{"formula": "InP: the InP(110) surface with 2 O and 1 S added, structure a30c05", "xc": "DFT-r2SCAN", "E_rel (start = 0) [eV]": -4.28}